{"formula": "C on Si's site near the interface of nitrided SiO2 on the polar faces of 4H-SiC", "case": "1.1 Å into the 4H-SiC from interface 2, the C face, (000-1), of 4H-SiC against nitrided SiO2, at a site bonded to 2 C + 2 N", "xc": "HISS", "remark": "one site in one model; includes a wider rearrangement of the stack; its rebonding leaves an atom further out short of a bond; not converged with the cell's size; the same calculation in HSE06 missed its lab check", "defect level (+2/+1) above E_V of 4H-SiC [eV]": 1.05}